PBEsol predicts that FeMnSr$_{2}$O$_{6}$ (space group Fm$\bar{3}$m) has a net moment of 0.7 μB per atom. PBE gives MnP-type NiSi (space group Pnma) (-2% biaxial strain in the (001) plane) (remark: doubtful) an energy relative to the unstrained cell of 9.154 meV/atom. PBEsol gives Zr$_{3}$BaO$_{6}$ (space group R32) (under 5 GPa pressure) a lattice constant a of 5.932 Å, a lattice constant c of 12.98 Å, a density of 6.385 g/cm³, a mean distance to the nearest neighbour of 2.106 Å, a shortest distance from O to its first shell of neighbours of 2.028 Å and a longest distance from O to its first shell of neighbours of 2.251 Å. r2SCAN predicts that BiAg$_{3}$ (space group Pm$\bar{3}$m) has a calculated band gap of 0.0 eV. revPBE predicts that Ti$_{2}$HfPb$_{3}$O$_{9}$ (space group Cmmm) (remark: doubtful) has a mean electron mass of 0.78 electron masses. HSE06@PBE predicts that a sheet of MoS2 has a calculated band gap of 2.2 eV. SevenNet-l3i5 (machine-learned potential) predicts that C11b AlCr$_{2}$ has an energy of formation of -0.2 eV per atom. Measurements on AlCr2 (I4/mmm) find a formation enthalpy of -32.7 kJ/mol (C11). SevenNet-l3i5 (machine-learned potential) gives GaCuAgPt (space group Pmmm) a bulk modulus of 144 GPa. optB88-vdW gives Ti$_{3}$Lu$_{4}$O$_{12}$ (space group R$\bar{3}$) (-1% biaxial strain parallel to (0001)) (remark: doubtful) a hole mass (harmonic mean over directions) of 0.990 m_e. PBE gives AuNi$_{2}$Ir (space group Pmmm) (under 4.5 GPa pressure) a density of states within about 0.2 eV of the Fermi level of 1.472 states/eV per atom, a mean Fermi velocity of 2.056 10⁵ m/s, a spin polarisation near the Fermi level of 0.98 % and a largest spin moment on one atom of 0.267 μB. r2SCAN predicts that Al5BN6 (space group P3m1) has a mean electron mass of 0.36 electron masses. vdW-DF2 predicts that VSi$_{3}$C$_{4}$ (space group P3m1) (keeping the NbSi$_{3}$C$_{4}$ lattice) has a net moment of 0.1 μB per atom. PBEsol gives Ru$_{2}$TiWO$_{8}$ (space group P2/m) a calculated band gap of 0.0 eV. r2SCAN+D3(BJ) gives CuNa$_{2}$F$_{4}$ (space group P2$_{1}$/c) a calculated band gap of 1.6 eV. PBEsol predicts that cubic tetranickel nitride (-1% biaxial strain parallel to (110)) has a density of states within about 0.2 eV of the Fermi level of 1.518 states/eV per atom, a spin polarisation near the Fermi level of -44.54 %, a largest spin moment on one atom of 0.653 μB, an energy relative to the unstrained cell of 2.194 meV/atom and a mean in-plane stress, positive in tension of -3.017 GPa. PBE+D3 predicts that Zn$_{2}$HgMgTe$_{4}$ (space group P$\bar{4}$m2) (uniaxial strain ε = -2.25% along [100]) has a lowest optical phonon at the zone centre (negative if imaginary) of 10.64 cm⁻¹.